DFT results

r2SCAN predicts that an O atom (bonded to 2 In and 2 Ga at 1.95 to 2.28 Å) in amorphous In-Ga oxide (In:Ga = 1:2) (defect-free, quenched sample 2) (remark: such values missed their lab check; a learned potential made the glass) has a C_Q(¹⁷O) of -1.50 MHz and a η (EFG) of 0.20.
B3LYP-D4/C-PCM gives the second transition state in the aqueous cleavage of the Si-O bond of Si(CH3)3-OSi(OH)3 (a cluster model of a silylated oxide or low-k film) by acetic acid (3 further explicit waters, etchant at 1 mol/L, associative path; at this point: Si-O breaks and H transfer) a Si–O(leaving group) distance of 2.082 Å and an absolute value of the imaginary frequency of 161 1/cm.